We ran Boltzmann equation in PET-MAD, on a structure that the potential relaxed and DFT didn't on Li2Zn3Ge3O4N4 [P-4, #81] (temperature: 300) and found that its fractional contribution of the wave-like channel to κph at T = 300 K from the BTE using a machine-learning potential (MLP) is 0.76 %, its four-phonon scattering fraction for heat-carrying phonons at 300 K (BTE, MLIP) is 3.0 %, its mean free path above which phonons carry half of the heat at 300 K (Boltzmann transport, machine-learned potential) is 130.8 nm, its lattice thermal conductivity κa at 300 K (Boltzmann transport, ML potential) is 31.47 W m-1 K-1, its b-axis lattice thermal conductivity at 300 K (machine-learned interatomic potential, phonon BTE) is 31.47 W m-1 K-1 and its lattice thermal conductivity along the c axis at 300 K (BTE, MLIP) is 9.34 W m-1 K-1.

When GeAs2 [Pnma, #62] is calculated with r2SCAN+rVV10, the net spin moment is 0.00 μB per atom.

We ran HSE06, on the structure from r2SCAN+rVV10, of the electrons alone, at long wavelengths on PbGeTe2 [R3m] and found that its n_HSE06 is 5.265 and its HSE06-calculated refractive-index anisotropy Δn is 0.148.

When CuHgCdInTe4 [I-4] is calculated with HSE06 hybrid DFT, the calculated smallest direct gap is 0.80 eV.

When KTlSc4Te8 [R3m, #160] is calculated with DFT (PBEsol), the formation energy is -1.01 eV/atom.

We ran r2SCAN meta-GGA on HfTa5C3 [P31m] and found that its atomic volume is 14.2 A^3/atom.

We ran the bands' velocities (r2SCAN, with PBEsol's spin-orbit correction) on IrO2 [P42/mnm] and found that its unscreened plasma frequency ωp from the r²SCAN functional is 3.32 eV.

When Dy2PS [R-3m, #166] is calculated with r2SCAN meta-GGA, the bulk modulus B is 97 GPa.

We ran r2SCAN+rVV10 on the (100) CsRbTlAsTe3 surface [P2_13, #198] and found that its surface energy per unit area is 0.24 J m-2.

When GeO2 [Pn-3m, #224] is calculated with B3LYP, the net spin moment is 0.00 μB per atom.

When CuAuGa2Te4 [Pc] (temperature: 600, bands: hse06, carriers: holes, doping: 19) is calculated with strained cells' stresses (r2SCAN), the input longitudinal modulus for the AMSET calculation is 86 GPa.

We ran r2SCAN meta-GGA on the (10-12) TiReC2 surface [P6_3/mmc, #194] and found that its work function is 4.85 eV.